{"compound": "TS3 structure on the Nb–O cleavage pathway of NbO(OH)2-ONbO(OH)2 (a molecular model of Nb2O5) reacting with H3PO4 in water", "system": "3 further explicit waters, etchant at 1 mol/L, a path on which the metal first binds the new group; at this point: 2 H transfers", "method": "ωB97M-V/SMD//B3LYP-D4", "WBI of the Nb–O bond to the leaving group": 0.71, "IAO net charge q(Nb) of the central atom [e]": 1.89, "IAO-derived partial atomic charge on the O being displaced [e]": -0.82}
{"compound": "first transition state (TS1) in the aqueous reaction of F⁻ with NbO(OH)2-ONbO(OH)2 (Nb2O5 model cluster, Nb-O scission)", "system": "3 further explicit waters, etchant at 1 mol/L, a path on which the metal first binds the new group; at this point: Nb-F forms", "method": "ωB97M-V/SMD//B3LYP-D4", "WBI of the Nb–O bond to the leaving group": 0.86, "IAO net charge q(Nb) of the central atom [e]": 1.86, "IAO-derived partial atomic charge on the O being displaced [e]": -0.82, "Wiberg bond index of the forming Nb–F bond": 0.06}
{"compound": "second TS of F⁻-induced Nb–O bond scission in aqueous NbO(OH)2-ONbO(OH)2 (a molecular model of Nb2O5)", "system": "3 further explicit waters, etchant at 1 mol/L, a path on which the metal first binds the new group; at this point: Nb-O breaks", "method": "ωB97M-V/SMD//B3LYP-D4", "WBI of the Nb–O bond to the leaving group": 0.04, "IAO net charge q(Nb) of the central atom [e]": 1.86, "IAO-derived partial atomic charge on the O being displaced [e]": -0.84}
{"compound": "NbO(OH)2-ONbO(OH)2(aq)", "system": "before any attack on the bond shown by the dash", "method": "ωB97M-V/SMD//B3LYP-D4", "WBI of the Nb–O bond to the leaving group": 0.84, "IAO net charge q(Nb) of the central atom [e]": 1.92, "IAO-derived partial atomic charge on the O being displaced [e]": -0.82, "HOMO energy level (E_HOMO) [eV]": -11.286, "lowest unoccupied molecular orbital (LUMO) energy (state may be diffuse) [eV]": 0.544}
{"compound": "transition state in the aqueous cleavage of the Nb-O bond of NbO(OH)2-ONbO(OH)2 (a cluster model of Nb2O5) by water", "system": "3 further explicit waters, in pure water, hydrolysis; at this point: Nb-O breaks", "method": "ωB97M-V/SMD//B3LYP-D4", "WBI of the Nb–O bond to the leaving group": 0.07, "IAO net charge q(Nb) of the central atom [e]": 1.89, "IAO-derived partial atomic charge on the O being displaced [e]": -0.81}
{"compound": "Nb2O5 model cluster NbO(OH)2-ONbO(OH)2 at the second transition state of its niobium–oxygen bond scission by H3PO4 in aqueous medium", "system": "3 further explicit waters, etchant at 1 mol/L, a path on which the metal first binds the new group; at this point: H transfer", "method": "ωB97M-V/SMD//B3LYP-D4", "WBI of the Nb–O bond to the leaving group": 0.81, "IAO net charge q(Nb) of the central atom [e]": 1.82, "IAO-derived partial atomic charge on the O being displaced [e]": -0.80}